pristine Rh(111), surface Rh atom (bonded to 9 Rh, and to N of the adsorbate; 0.2 Å above the adsorbate-free surface's top heavy atom; one of 2 alike) beside intact adsorbed Sn(NMe2)4, adsorbate coverage of 1.01 per nm² by r²SCAN+rVV10 (remark: partly dissociated, with a bond stretched by over 18%; at best metastable, as a reacted form is lower) → lower end of the Rh–Rh bond-length range 2.67 Å, longest Rh–Rh bond length 2.77 Å, Rh–N bond length to the adsorbate 2.08 Å